Compound; Case; Functional; Remark; C_Q (e²qQ/h) of ⁷¹Ga [MHz]; Asymmetry parameter of the nuclear quadrupole interaction
a-InGaZnO4 cooled at a rate of 3 × 10¹² K/s; "Ga atom (bonded to 4 O; 3.21 Å from the defect) at interstitial H (charge -1; as a hydroxyl; nearest metals Ga at 2.4 Å, In at 2.7 Å, Ga at 2.7 Å, In at 2.9 Å and Ga at 3.2 Å)"; DFT (r2SCAN); "such values missed their lab check; a learned potential made the glass; it may ionize in a larger cell; metals trap two of the electrons, and in HSE06 such forms are almost never as stable as charge +1"; 11.8; 0.52